Calculated properties

With HSE06-D3(BJ)//r2SCAN+rVV10, we obtain for the etch step (*Si)3Si(OCH3) + HF(g) → (*Si)2SiF(OCH3) + *SiH (HF breaking the Si-Si back bond) on H-terminated Si(111) (one H per surface Si atom) (periodic slab with a lateral area of 1.15 nm²) (remark: not checked against measurements) an E_ads of the reactant (negative if bound) of -0.42 eV and a reaction energy from separated reactants to product of -0.35 eV. With HSE06, we obtain for N on O's site next to N on O's site in HfZrO4 (Pc) (an ordered alloy, in its lowest form at each charge) (remark: the spin is unsure; not checked against measurements) a relaxation volume (charge state +2, electron reservoir at the VBM) of 8.0 Å^3, a relaxation volume in charge state +2 with the Fermi level at the conduction band minimum of 11.5 Å^3, a ∂E^f/∂ε_biax, (001) plane, tensile ε > 0, q = +2, E_F = VBM of -111 meV/% and a strain sensitivity of the charged-state formation energy at the VBM, q = +2, uniaxial tensile stress along [100], signed per unit tensile strain of -35 meV/%. Calculations on an ordered monolayer of the sulfonic acid C12H26O3S (R-SO3H → RSO3* + H*, R = dodecyl, H* on a surface anion) on bare β-Ga2O3(010) with rev-vdW-DF2 (remark: not checked against measurements; the uncoated surface has a lower, rebuilt form; a small difference, which magnifies errors) yield an incremental reaction energy per added molecule (1.46 → 2.91 nm⁻², negative if exothermic) of -3.4 eV and an incremental reaction energy per added molecule (2.91 → 4.37 nm⁻², negative if exothermic) of -3.2 eV. With ωB97X-D3(BJ), we obtain for gaseous V(NtBu)H3 (name: (tert-butylimido)trihydridovanadium) a distance between the vanadium and nitrogen atoms of 1.578 Å, a V–H interatomic distance (central atom to ligand) of 1.639 Å, a H-V-H bond angle of 117 ° and an angle between the V–H and V–N bonds of 100 °. Calculations on the band of the wag of CH2 bonded to C and N (mixed with the umbrella of CH3 bonded to C; the lower in wavenumber of 2 such; one mode per cell) at the reacting site after the step O-H* + SiMe3(NEt2) → O-SiMe2(NEt2)* + CH4 on α-cristobalite SiO2(101) with 4.9 single silanols per nm² (1.6 nm² cell) with PBEsol (remark: not checked against measurements; the product may have lower forms) yield an infrared intensity I_⊥ (per cell, field perpendicular to the surface plane) of 36 km/mol. With r2SCAN ΔSCF on HSE06 geometries, we obtain for an O atom (bonded to 3 Al at 1.79 to 1.94 Å; 6.4 Å from the defect's centre; 2.8 Å into the amorphous Al2O3 from the interface) at an O vacancy with added 2 H (charge 0; 0.2 Å into the Si from the interface) in a stack of Al2O3 on Si(001) (remark: atoms' shifts narrowly missed their lab check; one small model of the interface; includes a wider rearrangement of the stack) an O 1s chemical shift relative to the same atom in the absence of the defect of 0.07 eV. Calculations on a surface O atom (bonded to 2 Ti, and to Si of the adsorbate; 0.1 Å above the adsorbate-free surface's top heavy atom) beside reacted SiF4 (split into F3Si (on O and Ti) and F (on Ti)) on pristine anatase TiO2(101) (at a coverage of 0.86/nm²) with r2SCAN ΔSCF on r2SCAN+rVV10 geometries (remark: its lab check passed, but had no case like this; other products may be lower) yield an O 1s BE (vs. E_vac of the adsorbate-free surface, one-point calibration to experiment) of 537.08 eV, an O 1s relative binding energy (substrate line set to zero) of 1.50 eV, an O 1s initial-state shift vs. the substrate line of 0.22 eV and a final-state (screening) contribution to the O 1s binding energy shift from the substrate line of 1.28 eV. Calculations on coordination of the C2H3O2⁻ anion to [Ru(C2H3O2)(H2O)5]⁺ in water to yield neutral [Ru(C2H3O2)2(H2O)4] and release one H2O (ligand, in any protonation state: acetate) with ωB97M-V/SMD//B3LYP-D4 with no outer waters (remark: this method missed its lab check; the method's mean absolute error on like measurements is 9.3 log units) yield a log K for binding at 25 °C of 7.6 and a standard molar Gibbs energy of reaction at 25 °C of -43.5 kJ mol⁻¹. Calculations on Li migration by the vacancy mechanism in IrSi (Pnma) (on Si's site, paired with a vacancy of Si, axes b < a < c) with RPBE on r2SCAN geometries (remark: not checked against measurements) yield a vacancy–solute binding energy, positive for attraction of 0.22 eV. Calculations on a two-layer CaI2 slab with parallel orientation and AbC-AbC stacking order (stacking order: bottom → top, anions: uppercase) with LDA (remark: not checked against measurements) yield an interlayer spacing d (between the facing atomic planes) of 3.249 Å, a rigid-layer shear mode frequency of 14.2 1/cm and an interlayer breathing mode frequency in the rigid-layer approximation of 26.9 1/cm. Calculations on an O atom (bonded to 2 In and 2 Ga; 2.70 Å from the defect) at interstitial H (charge -1; as a hydroxyl; nearest metals Ga at 2.4 Å, Ga at 2.5 Å, In at 2.6 Å, Ga at 2.7 Å and In at 2.9 Å) in amorphous indium gallium zinc oxide with an atomic ratio of In:Ga:Zn = 2:3:1 with LAK on r2SCAN geometries (remark: such values missed their lab check; a learned potential made the glass; it may ionize in a larger cell; metals trap two of the electrons, and in HSE06 such forms are almost never as stable as charge +1; the sign means little, as η is near 1) yield a C_Q(¹⁷O) of 2.95 MHz. Calculations on the removal of one surface atom as HfCl4(g) on initially clean amorphous HfO2 after adsorption of 10.0 HCl/nm² (lateral cell area of 1.20 nm²) with RPBE//r2SCAN+rVV10 (remark: not checked against measurements; a rebuilt layer, which a real surface needn't reach; an upper bound; one patch of a glass that a learned potential made) yield an energy of removal at the most favourable site found, using surface ligands where any are needed of 0.38 eV. With r2SCAN + a Boltzmann size-effect model, we obtain for Nb5B6 (Cmmm) ((011) top surface, current along [100], single crystal with fully diffuse surfaces, with the a axis shorter than b) (remark: not checked against measurements; its bulk resistivity comes from a calculation that missed its lab check) a ρ_film (5 nm, 295 K) of 22.3 uOhm cm, a ρ_film (10 nm, 295 K) of 16.7 uOhm cm and a ρ_film (20 nm, 295 K) of 13.7 uOhm cm. With r2SCAN+rVV10, we obtain for a gain peak (mostly the antisymmetric deformation of CH3 bonded to In and Mo) in the infrared difference spectrum (after less before, reacting groups only, field normal to the surface, 20 cm-1 line width) of the step InMe3 → InMe2* + Me* on bare (110)-oriented Mo (lateral cell size 1.1 nm²) (remark: such values missed their lab check in r2SCAN+rVV10; the product may have lower forms) an ω_harm of 1416 1/cm. With r²SCAN, we obtain for an O atom (bonded to 2 Ga and 2 Zn; 3.46 Å from the defect) at an O vacancy (charge +2; the missing O was bonded to 2 Ga and 1 Zn; nearest metals Zn at 1.7 Å, Ga at 2.2 Å, Ga at 2.6 Å, Ga at 3.1 Å and Zn at 3.1 Å) in amorphous Ga-Zn-O with Ga:Zn = 2:1 (remark: such values missed their lab check; a learned potential made the glass; includes a lasting rearrangement of the glass) a C_Q(¹⁷O) of 2.10 MHz and a quadrupole asymmetry parameter η of 0.02. Calculations on gaseous WCl5(NiPr2) (name: pentachloro(diisopropylamido)tungsten) with binary-encounter-Bethe (BEB) theory on G0W0 levels//ωB97X-D3(BJ) (remark: not checked against measurements) yield an electron collisional ionisation rate coefficient in a Maxwellian plasma with kT_e = 2 eV of 9.1e-16 m³/s, an electron collisional ionisation rate coefficient in a Maxwellian plasma with kT_e = 3 eV of 8.2e-15 m³/s, an electron collisional ionisation rate coefficient in a Maxwellian plasma with kT_e = 5 eV of 5.6e-14 m³/s and an electron collisional ionisation rate coefficient in a Maxwellian plasma with kT_e = 10 eV of 3e-13 m³/s. Calculations on the reaction CH3OH* → CH3O* + H* on Ru(10-15) precovered with 1.8 (EtCp) per nm² (1.69 nm² cell) with r2SCAN+rVV10//rev-vdW-DF2 (remark: the same calculation in rev-vdW-DF2 missed its lab check on clean surfaces' barriers; the clean surface's cell may differ in width) yield a TS energy shift, covered minus clean surface, gas-referenced of 0.33 eV. With PBEsol on HSE06 geometries, we obtain for the F_O–Vac_O complex in C-type yttria (charge 0, spin 1/2, about C1 symmetry, nucleus: F with 4 Y at 2.33 to 2.58 Å, part of the defect, 2.58 Å from the atom with the most spin) a net spin within the atom's Voronoi cell of 0.039 electrons. With RPBE ΔSCF on r2SCAN+rVV10 geometries, we obtain for a surface Co atom (bonded to 9 Co, and to Al of the adsorbate; 0.2 Å above the adsorbate-free surface's top heavy atom; one of 2 alike) beside the adsorbed product of the step AlHMe2 → AlMe2* + H* on adsorbate-free Co (0001) facet (at a coverage of 1.19/nm²) (remark: its lab check passed, but had no case like this; its calibration, in a metal, may not carry over; the product may have lower forms; about the mean of a spin-split line) an E_B(Co 2p3/2) (E_F = 0, calibrated to one experimental line) of 778.16 eV. Calculations on an O atom (neighbours Zn at 2.04 Å (which has 4 O), Zn at 2.10 Å (4 O), In at 2.15 Å (5 O), In at 2.16 Å (5 O); 3.14 Å from the defect) at an O vacancy with one H 2.0 Å away (charge 0; as H on metal; the missing O was bonded to 2 In and 2 Zn; the metals nearest to the vacant site are In at 2.1 Å, In at 2.2 Å, Zn at 2.2 Å, Zn at 2.4 Å and Zn at 3.4 Å) in amorphous In-Ga-Zn oxide (In:Ga:Zn = 2:1:1) with LAK on r2SCAN geometries (remark: not checked against measurements; a learned potential made the glass; it may ionize in a larger cell; this form is never the stable one in HSE06) yield an isotropic ¹⁷O hyperfine constant a_iso of -59.5 MHz, a smallest-magnitude principal value of the ¹⁷O hyperfine tensor of -51.7 MHz, a principal value of A(¹⁷O) with the second-largest magnitude of -51.9 MHz and a principal ¹⁷O HFCC (largest in magnitude) of -75.0 MHz. With r2SCAN ΔSCF on r2SCAN+rVV10 geometries, we obtain for a surface O atom (bonded to 2 Ta, and to Zr of the adsorbate; 1.7 Å below the adsorbate-free surface's top heavy atom) beside the adsorbed product of the step O-Zr(NMe2)3* + H2O → O-Zr(NMe2)2(OH)* + HNMe2 (earlier: Zr(NMe2)4 binds at O-H and loses NMe2 as HNMe2) on amorphous Ta2O5 with 4.7 OH per nm² (coverage 0.79 per nm²) (remark: its lab check passed, but had no case like this; one small patch, and a learned potential made the glass; the surface is metastable, as it has a lower form; one NMe2 had taken a further hydrogen beforehand, which the equation doesn't show; the product may have lower forms) an O 1s BE (vs. E_vac of the adsorbate-free surface, one-point calibration to experiment) of 535.18 eV, an O 1s relative binding energy (substrate line set to zero) of -0.06 eV, an O 1s initial-state shift vs. the substrate line of -0.14 eV and a final-state (screening) contribution to the O 1s binding energy shift from the substrate line of 0.08 eV. Calculations on a F_C center in zinc-blende silicon carbide (overall spin moment 1 μB when the defect charge is +2, 0 μB when it is +1) with HISS (remark: one vibration describes it poorly; such barriers missed their lab check, and real ones can be far lower) yield a classical barrier to hole trapping by the defect in charge state +1, from configuration-coordinate curves of 0.04 eV and a Marcus barrier for hole capture in charge state +1 of 0.11 eV. Calculations on gaseous SeOF2 (name: difluorooxoselenium) with binary-encounter-Bethe (BEB) theory on G0W0 levels//ωB97X-D3(BJ) (remark: not checked against measurements) yield an electron collisional ionisation rate coefficient in a Maxwellian plasma with kT_e = 2 eV of 3.8e-17 m³/s, an electron collisional ionisation rate coefficient in a Maxwellian plasma with kT_e = 3 eV of 5e-16 m³/s, an electron collisional ionisation rate coefficient in a Maxwellian plasma with kT_e = 5 eV of 4.8e-15 m³/s and an electron collisional ionisation rate coefficient in a Maxwellian plasma with kT_e = 10 eV of 3.3e-14 m³/s. With r²SCAN, we obtain for polar orthorhombic ZrO2 (space group Pca2_1) with compensating V_O on 1.56% of O sites and Al on 6.25% of cation sites, the dopants filling adjacent cation planes normal to the b axis in turn (Zr30Al2O63 cell at zero stress, coherent polarization reversal along the Pbcm pathway, O ions moving across the cation planes) (remark: not checked against measurements) a barrier height for polarization switching of 155.6 meV per formula unit, an E_reversed − E_initial (dopants fixed in place) of 0.1 meV per formula unit and a P_s along c (ΔP/2) of 76.7 μC/cm2.